Computed values

formula	symmetry	case	theory	remark	result
TiSn3S5Se3	P1, triclinic	-	DFT-r2SCAN	doubtful: the average over energy may be far from the value at the Fermi level itself, and can even change the other way	density of states within about 0.4 eV of the Fermi level 0.214 states/eV per atom
A15 Nb3Ir	-	-	SCAN	-	density of states within about 0.4 eV of the Fermi level 0.676 states/eV per atom
ZnWF6	R-3, rhombohedral	Fe replacing W (Fe_W), 1 out of 4	DFT-PBEsol	-	density of states within about 0.4 eV of the Fermi level 0.480 states/eV per atom; spin polarisation near the Fermi level 48.14 %; net spin moment of the cell 9.357 μB; largest spin moment on one atom 3.921 μB
Nb2CoPt	P4/mmm, tetragonal	-	DFT-PBEsol	-	density of states within about 0.4 eV of the Fermi level 0.840 states/eV per atom
V7Rh	Im-3m	Pt substituting for Rh, 1 in 4	r2SCAN+rVV10	-	density of states within about 0.4 eV of the Fermi level 1.153 states/eV per atom
Zr4Ti4Cu3Ag	I4mm, tetragonal	-	DFT-PBEsol	-	density of states within about 0.4 eV of the Fermi level 0.920 states/eV per atom; shear modulus (Hill average) 40.98 GPa; Young's modulus (Hill average) 110.4 GPa; highest zone-centre vibration of the computed cell 284.8 cm⁻¹; Poisson's ratio (Hill average) 0.347; longitudinal speed of sound in a polycrystal 5.051 km/s
La2InBi5	Cmmm, orthorhombic	Pb replacing In (Pb_In), 1 out of 4	DFT-PBEsol	-	density of states within about 0.4 eV of the Fermi level 0.576 states/eV per atom
AuAg5In2	Pbam, orthorhombic	neutral vacant In site (Va_In), 32-atom supercell	DFT-HSE06	-	density of states within about 0.4 eV of the Fermi level 0.245 states/eV per atom